compound & symmetry & method & result \\
\hline
Al$_{5}$MoNbTi & No. 123 & PBEsol & bulk modulus 135 GPa \\
NbTiN$_{2}$ & No. 51 & r2SCAN & electron-phonon coupling constant λ 0.586; electrons' mean free path at 300 K 3.770 nm \\